Boltzmann equation in r2SCAN, with Cd's mass set to 65.4 predicts that Mg2CdSe3 (space group Cc) (temperature: 300, mass of: Cd, mass: 65.4) has a share of the heat-carrying phonons' scattering that is by four-phonon collisions at 300 K by the Boltzmann equation in r2SCAN, with one element's mass changed of 15.9 %, a free path beyond which half of the heat is carried at 300 K by the Boltzmann equation in r2SCAN, with one element's mass changed of 132.7 nm, a lattice thermal conductivity along a at 300 K by the Boltzmann equation in r2SCAN, with one element's mass changed of 8.78 W/(m K), a lattice thermal conductivity along b at 300 K by the Boltzmann equation in r2SCAN, with one element's mass changed of 8.04 W/(m K) and a lattice thermal conductivity along c at 300 K by the Boltzmann equation in r2SCAN, with one element's mass changed of 8.52 W/(m K).